Calculations on the rubidium protactinium chloride Rb2PaCl6 (No. 164) with r²SCAN+rVV10 yield a Pa-projected spin moment magnitude from a calculation with spin-orbit coupling of 0.85 μ_B and a net spin magnetic moment including spin–orbit interaction of 0.94 μB per formula unit. With DFT-r2SCAN, we obtain for Hf6CuIn2 (P-62m) a cell volume per atom of 21.0 Å3/atom. Calculations on ErPtZn intermetallic (No. 62) with DFT-r2SCAN yield a V_zz(Zn) of -3.43 ×10²¹ V/m², a (V_xx − V_yy)/V_zz at the Zn site of 0.15, a magnitude of e²qQ/h at the Zn site of 10.1 MHz and a highest-frequency Zn NQR line of 3.02 MHz. Calculations on Ti5Ge3C (No. 193) with DFT-r2SCAN yield a C_abs/V of a small sphere in water (400–700 nm) of 12 μm²/μm³ and a C_abs/V of a small sphere in water (700–1350 nm) of 4.7 μm²/μm³. Calculations on the barium bismuth zinc fluoride BaBiZnF7 (No. 14) with r²SCAN shifted to the HSE06 gap yield a direct absorption onset at α = 1 μm⁻¹ of 6.79 eV, a calculated optical absorption onset relative to E_g of 0.07 eV, a direct absorption onset at α = 10 μm⁻¹ of 6.87 eV, an optical absorption coefficient for vertical transitions at a wavelength of 589 nm of 0.00 per μm and an ideal solar cell efficiency for a 0.5 μm thick absorber with direct absorption only of 0.0 %. Calculations on ScPt2Au intermetallic (No. 139) with DFT-r2SCAN yield a d_NN(Pt–Au) of 2.85 Å and a d_NN(Sc–Pt) of 2.85 Å. Calculations on the calcium nickel arsenide CaNiAs2 (No. 139) with DFT-r2SCAN yield an unscreened free-carrier plasma energy ħω_p of 4.85 eV, a minimum unscreened ħω_p over polarizations of 1.51 eV, a lowest volume plasmon energy E_p of 15.93 eV, a −ε_1/ε_2 at 633 nm of 0.94, a fraction of incident sunlight absorbed by an opaque specimen of 37 % and a T_vis of a 10 nm film of 48 %. Calculations on the cesium silver barium chloride Cs2Ag2BaCl6 (No. 12) with r²SCAN+rVV10 yield a ΔE_hull of 87 meV per atom, an E_coh per atom of 3.48 eV per atom and a ρ_calc of 3.72 g/cm3. Calculations on Sc2NiCu6 intermetallic (No. 12) with DFT-r2SCAN yield a formation energy of -0.15 eV per atom. With DFT-r2SCAN, we obtain for Cu2U3Se7 (P63) a net magnetization of 0.50 Bohr magnetons per atom. Calculations on MgPd2ZnAl2 (P-3m1) with DFT-r2SCAN yield a calculated E_gap of 0.00 eV. Calculations on KCaPO4 (No. 62) with DFT-r2SCAN yield an electron band mass of 0.60 mₑ. Calculations on NiAuZn6 intermetallic (No. 123) with DFT-r2SCAN yield a width of the hyperbolic region of 0.00 eV and a mean interband ε″ (800–2500 nm) of 19. With r²SCAN+rVV10, we obtain for Y5CoBi2 (Pnma) a net magnetization of 0.04 Bohr magnetons per atom. With DFT-r2SCAN, we obtain for Nb8W2Mo intermetallic (No. 12) (remark: metallic, and in good metals electrons carry most of the heat) a bulk-to-shear modulus ratio of 4.91, a P-wave velocity V_P of 4.96 km s⁻¹, a v_t of 1.98 km s⁻¹, a Debye-averaged speed of sound of 2.25 km s⁻¹, a Debye temperature of 259 K and an amorphous limit of the lattice thermal conductivity of 0.74 W m-1 K-1. With DFT-HSE06, we obtain for the indium tin selenide In2SnSe4 (No. 111) a calculated min. direct gap of 1.52 eV, a calculated energy gap including spin-orbit interaction of 0.71 eV and a calculated smallest same-k valence-to-conduction gap with SOC of 1.50 eV. With r²SCAN+U, we obtain for the lanthanum copper rhodium oxide LaCu3Rh4O12 (No. 204) an average net Bader charge per La atom of 2.15 e, an average net Bader charge per Cu atom of 1.21 e, an average net Bader charge per Rh atom of 1.58 e and an average net Bader charge per O atom of -1.01 e. With DFT-r2SCAN, we obtain for ScZr2Zn intermetallic (No. 139) a width of the hyperbolic region of 0.00 eV and a mean interband ε″ (800–2500 nm) of 47. With r²SCAN+rVV10 shifted to the HSE06 gap, we obtain for C13H14ClN (No. 4) an index of refraction at 13° to the a-axis for a wavelength of 589 nm of 1.77, a n (E ∥ b, λ = 589 nm) of 1.85 and a refractive index at 589 nm at 19° to the c axis of 1.95. Calculations on the potassium lithium neptunium oxide K2Li2NpO4 (No. 12) with DFT-r2SCAN yield an electron band mass of 8.40 mₑ. Calculations on Rh3Ir2Pt4 intermetallic (No. 12) with DFT-r2SCAN yield a lightness in the CIE L*a*b* color space of 91, a CIELAB a* (+ red, − green) of -1, a CIELAB b* of 3 and a C* of 3. With r²SCAN+rVV10, we obtain for C18H8N5S2 (No. 11) an average QTAIM atomic volume of C of 9.8 Å³, an average QTAIM atomic volume of H of 6.0 Å³, an average QTAIM atomic volume of N of 19.9 Å³ and an average QTAIM atomic volume of S of 20.8 Å³. Calculations on MgCoSn2V3(PO4)6 (No. 1) with r²SCAN+U yield a ΔE_hull of 60 meV per atom, a ρ_calc of 3.66 g/cm3 and a spin-orbit-corrected formation energy per atom of -2.383 eV per atom. Calculations on the thallium copper nickel fluoride Tl3Cu2NiF9 (No. 164) with DFT-HSE06 yield a max abs(m) in Ni atomic spheres of 1.76 μ_B and a max abs(m) in Cu atomic spheres of 0.85 μ_B.